Mo(110), with half a layer of O in threefold hollows (2×1), one impact of a neutral 25 eV Ar atom, incident along the normal, aimed at a point 0.1 Å from the highest Mo atom, on a line that passes 1.77 Å from O 1.1 Å above the top and 1.78 Å from O 1.1 Å above the top, slab at 0 K, depths below the host's highest atom, negative above it; r2SCAN molecular dynamics (remark: one trajectory, not a mean); distance between the projectile and the closest atom at time 1.2 fs: 3.55 Å; distance between the projectile and the closest atom at time 7.1 fs: 3.00 Å; distance between the projectile and the closest atom at time 13 fs: 2.51 Å; distance between the projectile and the closest atom at time 19.1 fs: 2.15 Å; distance between the projectile and the closest atom at time 27.8 fs: 1.60 Å; distance between the projectile and the closest atom at time 29.3 fs: 1.58 Å
NH2/NH-terminated amorphous Si3N4 (4.3 NH2/nm², 4.3 NH/nm²), reaction N-H* + SiH4 → N-SiH3* + H2, 1.16 nm² surface unit cell; ωB97M-V//r2SCAN+rVV10 with a CCSD(T) cluster correction (remark: r2SCAN+rVV10 missed its lab check on barriers; its edge-sharing tetrahedra may be unusually reactive; one patch of a glass that a learned potential made; the saddle may be that of another motion; the slab has a lower form); E_TS − E(separated reactants): 1.23 eV
amorphous InGaZnO4, O atom (bonded to 2 In and 1 Ga; 3.44 Å from the defect) at interstitial H (charge -1; as H on metal; nearest metals Ga at 1.6 Å, In at 2.1 Å, In at 2.7 Å, Zn at 3.3 Å and In at 3.4 Å); r²SCAN (remark: such values missed their lab check; a learned potential made the glass; usually not the lowest form at this charge); C_Q (e²qQ/h) of ¹⁷O: 5.10 MHz; asymmetry parameter η of the electric field gradient tensor: 0.04
CH2CH* fragmentation step giving CH2* + CH* on an Rh(111) slab; r2SCAN+rVV10//rev-vdW-DF2 (remark: not checked against measurements; the slab's lower magnetic state isn't used); surface reaction energy ΔE, each adsorbate in its own cell: -0.37 eV
a-Ga-Zn-O (cation ratio Ga:Zn = 1:1), O atom (bonded to 2 Ga and 1 Zn; to 2 Ga and 2 Zn without the defect; 3.83 Å from the defect) at interstitial H (charge -1; as a hydroxyl; nearest metals Ga at 2.2 Å, Ga at 2.4 Å, Zn at 2.4 Å, Zn at 2.6 Å and Zn at 2.7 Å); LAK on r2SCAN geometries (remark: such values missed their lab check; a learned potential made the glass; metals trap two of the electrons, and in HSE06 such forms are almost never as stable as charge +1; includes a lasting rearrangement of the glass); C_Q (e²qQ/h) of ¹⁷O: -3.67 MHz
elementary step HI* + O* → OH* + I* on NiSi2(111) with Si termination; harmonic transition-state theory on rev-vdW-DF2 (remark: this method missed its lab check on barriers; the path may rise further; only an estimate, as no saddle converged); log10 of the forward rate constant in s⁻¹ at 200 °C, per site at unit coverages: 11.8; log10 of the forward rate constant in s⁻¹ at 300 °C, per site at unit coverages: 11.9; log10 of the forward rate constant in s⁻¹ at 400 °C, per site at unit coverages: 12.0; log10 of the reverse rate constant in s⁻¹ at 300 °C, per site at unit coverages: -5.5
gas-phase dissociative attachment (e + Si(OSiH3) → SiH3O + Si⁻); r2SCAN-D4//ωB97X-D3(BJ) (remark: not checked against measurements); 0 K thermochemical threshold energy: 3.51 eV
the reaction Mo((CH3)3CNH)(NH2)* → Mo((CH3)3CNH)(NH)* + H* on Mo/N-terminated β-Mo2N(001); harmonic transition-state theory on rev-vdW-DF2 (remark: this method missed its lab check on barriers); log10 of the reverse rate constant in s⁻¹ at 300 °C, per site at unit coverages: 1.7
Ruddlesden-Popper Sr3Ti2O7 supercell (2 f.u.) in which Ba replaces 2 of the Sr atoms, lowest arrangement found, stress-free, space group I4/mmm, the ideal Ruddlesden-Popper cell's axes a ≤ b; r2SCAN+rVV10 (remark: not checked against measurements); unit-cell edge length a: 3.932 Å; b: 3.932 Å; lattice parameter c: 20.473 Å; volume per formula unit: 158.29 Å^3; ⟨B–X–B⟩ angle (B = octahedral cation, X = bridging anion): 179.6 °
the reaction SiH2* → SiH* + H* on Ir(211); harmonic transition-state theory on r2SCAN+rVV10//rev-vdW-DF2 (remark: the same calculation in rev-vdW-DF2 missed its lab check on barriers; the saddle is mainly another motion than the bond's breaking); log10 k_fwd (s⁻¹) at 200 °C: 12.3; log10 k_fwd (s⁻¹) at 300 °C: 12.4; log10 k_fwd (s⁻¹) at 400 °C: 12.4; log10 of the reverse rate constant in s⁻¹ at 300 °C, per site at unit coverages: -5.2
deposition of MoSi2(s) from MoCl4(g) and 4 SiH3CH3(g), releasing 2 SiCl2(g), 6 H2(g) and 4 CH3(g); ωB97M(2) with measured sublimation enthalpies and rev-vdW-DF2's formation energy of the solid (remark: the same calculation in ωB97M-V missed its lab check); enthalpy of reaction at 298 K: 6.37 eV
dissociative electron ionisation of isolated Mo(CF3)F5 to Mo(CF3)F4⁺ + F + 2e⁻ (cation rearranged); B2GP-PLYP-D3(BJ)//ωB97X-D3(BJ) (remark: not checked against measurements); 0 K thermochemical threshold energy: 12.73 eV
gas-phase silylation reaction Pt(CH2CHCH2)2 + SiH4 → Pt(CH2CHCH2)(SiH3) + CH3CHCH2; PBE0-D3(BJ)//ωB97X-D3(BJ) (remark: not checked against measurements); heat of reaction ΔH at 298 K: 54.7 kJ mol⁻¹
monoclinic hafnia, Cr_i; HSE06 (remark: a lower state may be missing; less sure for a partly filled d or f shell; a charge may not be stable; the host's gap may be too narrow; this method missed its lab check); (+/0) CTL above the VBM: 5.11 eV; donor ionization energy (+/0): 0.57 eV; acceptor ionization energy (0/-): 5.35 eV; (0/-) CTL below the CBM: 0.33 eV
clean (0001) facet of Ru, reaction butanal → C4H7O* + H* (by C-H scission), 1.01 nm² supercell, gas pressure 10 Pa; transition-state theory on r2SCAN+rVV10 (remark: this method missed its lab check on sticking probabilities); log10(A / s⁻¹) for the reaction from the adsorbed state at 250 °C: 13.0; log k (base 10, k in s⁻¹) for the surface reaction from the adsorbed state at 250 °C: 13.0; base-10 logarithm of the reverse rate coefficient in s⁻¹ at 250 °C: 6.6; log10 of the reaction probability at 250 °C: 0.0
gaseous TiF3(NH3), name: amminetrifluorotitanium; binary-encounter-Bethe (BEB) theory on Hartree-Fock orbitals with an ωB97M-V threshold (remark: not checked against measurements; Hartree-Fock's electronic state may differ from DFT's); peak total electron-impact ionisation cross-section: 8.58 Å²; electron kinetic energy at the ionisation cross-section peak (E_peak): 110 eV